methylated amorphous SiO2 (a model of SiOCH), with 2.8 Si-CH3 and 1.4 OH per nm², benzotriazole adsorbed, 1.45 nm² cell, gas at 10 Pa
functional: transition-state theory on rev-vdW-DF2//r2SCAN+rVV10
remark: not checked against measurements; one patch of a glass that a learned potential made; the slab may have a lower form
log10 of the equilibrium fractional coverage by the intact molecule at 250 °C, ignoring reactions: -5.6